Computed values

Task: estimate the PET-OMat-S (machine-learned potential) result for monoclinic PtRuNi2Ge4 [Pm].
Answer: E_f -0.3 eV/atom

Task: estimate the GGA-PBEsol result for monoclinic Zr4CN3 [C2/m].
Answer: E_f -1.7 eV/atom

Q: What does r²SCAN give for a sheet of MoSeTe (remark: doubtful: it includes the strain energy of another functional's geometry)?
A: The E_f is -0.5 eV/atom.

Task: estimate the PET-OMat-S (machine-learned potential) result for trigonal Fe2Co2NiPd [P3m1] (m/n superlattice, m = 1, n = 1).
Answer: E_f 0.1 eV/atom

Q: What does PBE+D3(BJ) give for a freestanding sheet of ordered InSe0.5S0.5?
A: The E_f is -0.5 eV/atom.

Task: estimate the LDA result for monoclinic ordered InSb0.75As0.25 [Cm].
Answer: E_f -0.1 eV/atom

Task: estimate the RPBE result for hexagonal WMoCo3Ni3 [P-6m2] (m/n superlattice, m = 1, n = 1).
Answer: E_f 0.0 eV/atom

Task: estimate the revPBE result for InGaAl2O6 [Cm] (1 + 1 superlattice).
Answer: E_f -2.1 eV/atom